Computed values

beta-trisilicon tetranitride, Re substitutional on Si (ReSi), net spin 0 μB at charge -1 and 1 μB at charge -2, in a metastable form at charge -1; HSE06 (remark: one charge is never the lowest (negative U); such values missed their lab check); 0 K emission peak width (FWHM) for capture of a CBM electron by the -1 charge state 0.50 eV; spectral width of the emission at T = 0 K (h⁺ capture, initial q = -2) 0.51 eV
elemental silicon, Cl–Sb defect pair (Cl_i–Sb_Si), net spin 1 μB at charge +1 and 0 μB at charge 0, in a metastable form at charge +1; HSE06 (remark: it has rearranged away from the named sites; one charge is never the lowest (negative U); the pair isn't bound at some charges; such values missed their lab check); 0 K emission peak width (FWHM) for capture of a CBM electron by the +1 charge state 0.09 eV; spectral width of the emission at T = 0 K (h⁺ capture, initial q = 0) 0.09 eV